formula  case  functional  remark  intrinsic-atomic-orbital (IAO) charge of Al (ground state) [e]
Al$_{2}$O$_{3}$ on (110) In$_{0.5}$Ga$_{0.5}$As  Al atom (bonded to 4 O at 1.75 to 1.79 Å; 5.6 Å into the amorphous Al2O3 from the interface) in a stack  HSE06  one small model of the interface; the alloy is an ordered stand-in  1.33